crystal & case & method & remark & result \\
\hline
aluminum substituted on an Ni site at the coincidence interface of Pnma NiSi(010) with bilayer graphene & 1 solute per 1.13 nm², 4:21 surface-cell coincidence, twist 12.6°, graphene strain 2.4% and 1% & r2SCAN+rVV10 & not checked against measurements; an idealized interface, with no sites tried inside the graphene & E$_{seg}$ at the most stable segregation site, relative to a substitutional site in bulk NiSi (negative if bound) -2.05 eV \\
Ni-site P at the (111) twin boundary in NiSi (MnP structure type) & solute on the Ni site 1.3 Å away from the interface plane, boundary area of 1.14 nm² per solute atom & DFT (r2SCAN) & not checked against measurements & segregation energy from substitutional solution in the NiSi bulk (negative when the solute is bound) -0.73 eV \\